First-principles data

With r2SCAN meta-GGA, we obtain for an O atom (bonded to 2 In and 1 Zn; 2.94 Å from the defect) at an O vacancy (charge 0; the missing O was bonded to 1 In, 1 Ga and 2 Zn; nearest metals In at 1.7 Å, Ga at 1.7 Å, Zn at 2.4 Å, Zn at 2.8 Å and In at 3.6 Å) in InGaZnO4 in the amorphous phase (remark: such values missed their lab check; a learned potential made the glass) an oxygen-17 quadrupolar coupling C_Q of 3.93 MHz and an EFG asymmetry parameter η of 0.29.
With rev-vdW-DF2//r²SCAN+rVV10, we obtain for the etch step (*O)3SiF + HF(g) → (*O)2SiF2 + *OH (HF breaking the Si-O back bond) on α-cristobalite SiO2(101) with 4.9 single silanols per nm² (1.63 nm² cell) (remark: r2SCAN+rVV10 missed its lab check on barriers) an activation energy from the adsorbed state of 1.50 eV, an E_TS relative to the separated reactants of 0.88 eV and an E_a,rev of 0.64 eV.
Calculations on the reaction Al(N(CH3)2)3Cl* → Al(N(CH3)2)2Cl* + N(CH3)2* on Al/Sc-terminated Al3Sc(111) with rev-vdW-DF2 (remark: this method puts whole depositions too far uphill) yield a reaction energy with each species adsorbed separately of -0.04 eV.
Calculations on substitutional N on the O site in the TaC(001)/m-HfO2(001)/TaC(001) metal–insulator–metal stack (monoclinic HfO2 region, 9.1 Å away from the last atomic plane of the electrode at interface 1, bonded to 3×Hf, 7.5×10¹³ cm⁻²) with r2SCAN meta-GGA (remark: one site in one model) yield a defect charge state q at the Fermi level of the electrode of -1 e, a Bader electron transfer from the defect to the electrode of -0.36, a nitrogen Bader charge of -1.68 e and a distance from the N atom to its nearest bonded neighbour, Hf of 1.99 Å.
With r²SCAN+rVV10, we obtain for the reaction Si-N + HF → Si-F + H-N of one molecule with one Si-N bond in a-SiN:H with 20 at.% H (Si44N62H26 model) (after reaction at a single typical 1.8 Å bond, target Si originally 4-fold coordinated by N, leaving N 3-fold by Si at 113° and 140° to the bond) (remark: the glass is a bond-switching model; the attacked bond doesn't fully break) a d(Si–N) between the attacked and leaving atoms of 2.01 Å, a Si–F distance (attacked atom to the molecule's F) of 1.69 Å, a d(F_molecule–H_transferred) of 3.25 Å and a N(leaving)–H(transferred) distance of 1.03 Å.
With scalar-relativistic PBE0, we obtain for an isolated pair of neutral Cr and As atoms (lowest electronic state found, relative to the separate atoms) (remark: not checked against measurements) an interatomic potential at 0.25 Å of 8422.4 eV, an interatomic potential at 0.3 Å of 5480.6 eV, an interatomic potential at 0.35 Å of 3780.2 eV, an interatomic potential at 0.4 Å of 2606.4 eV, an interatomic potential at 0.45 Å of 1805.3 eV and an interatomic potential at 0.5 Å of 1286.6 eV.
With RPA, we obtain for Rh(111) under a methylated silica monolayer that faces it with 4 hydroxyl groups per Si8O12 cell (a model of a low-k dielectric) (remark: not checked against measurements; an idealized interface; sensitive to the k-points) a work of adhesion of 0.194 J m-2.
Calculations on the reaction SnF(NH2)2(g) → SnF(NH2)(g) + NH2(g) with ωB97M-V//ωB97X-D3(BJ) (remark: not checked against measurements) yield a BDE(0 K) of 1.11 eV.
Calculations on the gas-phase reaction CoCl2(tmeda) + SiH4 → CoHCl(tmeda) + SiH3Cl (tmeda: tetramethylethylenediamine) with ωB97M-V//PBE0-D3(BJ) (remark: not checked against measurements; oxidative addition wasn't searched) yield a ΔH^‡ at 298 K for one step, referenced to isolated reactants of 109.1 kJ/mol, a one-step free-energy barrier at T = 298 K and p = 1 bar, measured from the isolated reactants of 155 kJ/mol, a one-step free-energy barrier at T = 500 K and p = 1 bar, measured from the isolated reactants of 188 kJ/mol and a one-step free-energy barrier at T = 700 K and p = 1 bar, measured from the isolated reactants of 220 kJ/mol.
Calculations on an Al_i center in PdAl [#198] with PBEsol + defect scattering theory (remark: not checked against measurements; may not be converged with the cell's size; another form has nearly the same energy) yield a Δρ_0/c in the dilute limit of 16.8 μΩ cm per at.%.
With r²SCAN+rVV10, we obtain for the reaction [C6H6N]* + Ru(C6H6)(chd) → [C6H6N]Ru(C6H6)* + chd (Ru(C6H6)(chd) = (benzene)(1,3-cyclohexadiene)ruthenium) at a full inhibitor layer of aniline (bound by aniline → C6H6N* + ½ H2; 1.9 per nm²) on clean Ru(0001) (supercell area of 1.57 nm²) (remark: not checked against measurements; from a constrained structure, not a true saddle; the true top may be higher) an apparent activation energy relative to the separated reactants of 0.57 eV and an activation barrier from the adsorbed state of 1.63 eV.
With ωB97M-V//ωB97X-D3(BJ), we obtain for gaseous Si(NCO) (name: (isocyanato)silicon) (remark: not checked against measurements) a vertical ionization potential of 6.91 eV, an adiabatic ionization potential of 6.72 eV, an EA (vertical) of 0.99 eV, an adiabatic electron affinity (AEA) of 1.15 eV and an anion vertical detachment energy of 1.30 eV.